First-principles data

C7H8CdN4O5S in P21 / r2SCAN+rVV10 / energy of formation -0.45 eV/atom
AgMnInCl6 in P42nm / r2SCAN+U / energy of formation -1.27 eV/atom
Ca8As5At in I-4 / r2SCAN+rVV10 / energy of formation -1.42 eV/atom
Ba2MgZn3Si4 in P-4m2 / r2SCAN meta-GGA / energy of formation -0.31 eV/atom
Cs2NiI4 in Cmmm / r2SCAN+U+rVV10 / energy of formation -1.01 eV/atom
C16H13NO2S in Cc / r2SCAN+rVV10 / energy of formation -0.07 eV/atom
HfZrTiIn in P4/nmm / r2SCAN meta-GGA / energy of formation -0.18 eV/atom
Sc2ZrCu4Si4 in Immm / r2SCAN meta-GGA / energy of formation -0.65 eV/atom